{"compound": "Nb6C", "space_group": "P-1", "system": "spin-restricted", "method": "r²SCAN", "formation energy [eV per atom]": -0.22}
{"compound": "BiVO4 (bismuth vanadate)", "space_group": "Cc", "method": "r²SCAN", "formation energy [eV per atom]": -2.04}
{"compound": "Ca3Nd3Cu3AlO12", "space_group": "P4/nmm", "method": "r²SCAN linear response, Monte Carlo", "Néel temperature by linear response [K]": 293}
{"compound": "CrAl15C12", "space_group": "R3m", "method": "GGA-PBEsol", "bulk modulus [GPa]": 164}
{"compound": "Mn4Si3", "space_group": "R-3", "system": "no spin", "method": "r²SCAN", "density [g/cm³]": 6.82, "cohesive energy [eV/atom]": 3.91, "states at Fermi level [per eV per atom]": 1.146}
{"compound": "Gd2Zn2O5", "space_group": "I-42d", "method": "r²SCAN", "volume [Å³ per atom]": 13.9}
{"compound": "Sc6Mn3Ni6Ir2Ga", "space_group": "P-3m1", "method": "r²SCAN", "density [g/cm³]": 7.73, "cohesive energy [eV/atom]": 4.95, "states at Fermi level [per eV per atom]": 0.845}
{"compound": "YCu3O6", "space_group": "C2/m", "method": "r²SCAN", "density [g/cm³]": 4.85, "energy above competing phases [meV/atom]": 145, "cohesive energy [eV/atom]": 4.61}
{"compound": "WBeB", "space_group": "P63/mmc", "method": "r²SCAN, quasi-harmonic to first order", "mean linear thermal expansion at 300 K by r2SCAN [10⁻⁶/K]": 6.0, "mean linear thermal expansion from 300 to 1000 K by r2SCAN [10⁻⁶/K]": 7.7, "mean Grüneisen parameter at 300 K by r2SCAN": 1.71, "thermal pressure coefficient at 300 K by r2SCAN [MPa/K]": 5.05}
{"compound": "Li2MgAs2", "space_group": "Cmc21", "method": "r²SCAN+rVV10", "shear modulus [GPa]": 20, "Young's modulus [GPa]": 53}
{"compound": "TiCu3P2", "space_group": "R-3m", "method": "r²SCAN+rVV10", "formation energy [eV per atom]": -0.41}
{"compound": "Fe2AsP", "space_group": "P21/m", "method": "GGA-PBEsol", "shear modulus [GPa]": 121, "Young's modulus [GPa]": 303}
{"compound": "LiGeTe2", "space_group": "P2/m", "system": "(101) facet", "method": "r²SCAN+rVV10", "surface energy [J/m²]": 0.41}
{"compound": "BaCoInO4", "space_group": "P1", "method": "r²SCAN+U", "formation energy [eV per atom]": -1.98}
{"compound": "HfNbSi2", "space_group": "P1", "method": "r²SCAN", "volume [Å³ per atom]": 16.5}
{"compound": "AlGe3MoN5", "space_group": "Pca21", "method": "r²SCAN", "volume [Å³ per atom]": 12.6}
{"compound": "rock-salt silver bromide", "space_group": "Fm-3m", "method": "AFQMC on cohesion (against r²SCAN+rVV10)", "correction by AFQMC to the cohesive energy [eV per atom]": -0.12}
{"compound": "MgPNS2", "space_group": "P212121", "method": "r²SCAN+rVV10", "density [g/cm³]": 2.44, "energy above competing phases [meV/atom]": 89, "cohesive energy [eV/atom]": 4.15}
{"compound": "Ti2Fe4GeSb", "space_group": "P4/mmm", "method": "r²SCAN", "formation energy [eV per atom]": -0.19}
{"compound": "CaLaCuFeO5", "space_group": "P4mm", "method": "r²SCAN+U", "shear modulus [GPa]": 46, "Young's modulus [GPa]": 122}
{"compound": "Mn2TiSn", "space_group": "Fm-3m", "method": "r²SCAN", "bulk modulus [GPa]": 92}
{"compound": "AlCO4", "space_group": "P-1", "method": "the learned potential PET-OMATPES, at its own relaxed structure and not DFT's", "volume in a learned potential, at its own relaxed structure [Å³ per atom]": 13.16, "formation energy in a learned potential, at its own relaxed structures [eV per atom]": -1.976, "energy above rivals in a learned potential, at its own relaxed structures [meV per atom]": 48}
{"compound": "tau-manganese aluminum", "space_group": "P4/mmm", "method": "r²SCAN", "largest atomic moment [μB]": 3.17, "magnetisation [T]": 0.00, "size of the spin polarisation at Fermi level [%]": 0.00, "lead of parallel spins over the best other order [meV per magnetic atom]": -47, "measured": "MnAl (L1_0, P4/mmm): saturation magnetisation 0.704 T (298 K); MnAl (τ, P4/mmm): ordered moment 1.94 μB (for Mn)"}
{"compound": "ilmenite-type MnGeO3", "space_group": "R-3", "method": "r²SCAN+U", "formation energy [eV per atom]": -2.00}